Simulation summary

Q: What does DFT-r2SCAN give for Cu₁₄PdGe (Amm2)?
A: The heat of formation is -0.02 eV per atom.

Task: estimate the DFT-r2SCAN result for ThRb₂O₃ (C2/m).
Answer: heat of formation -2.75 eV per atom

Q: What does r2SCAN+rVV10 give for RuTh₂Br₂ (R3̄m)?
A: The heat of formation is -1.29 eV per atom.

Task: estimate the DFT-r2SCAN result for Cu₄Ta₅Si₄ (I4/m).
Answer: heat of formation -0.49 eV per atom